Simulation summary

NaZnBN2 (#119) was studied in r2SCAN, where its static dielectric constant equals 10.

Within PBEsol, Zr2Pt2GaSb (#122) (+2.4% uniaxial strain along [110]) (remark: doubtful) is found to have a static dielectric constant of 22.